DFT results

compound & symmetry & case & theory & ionization potential (IP) [eV] \\
\hline
As3GaIn2 & C222_1 & (110) slab, thickness t = 17.0 Å & r²SCAN & 4.9 \\
BiSbTe3 & P2_1/m & 2D sheet, 2 ML & HSE06@PBE & 5.1 \\